Calculations on Mn3WO6 (R-3) with GW (G₀W₀@r2SCAN) yield a computed band gap of 2.50 eV.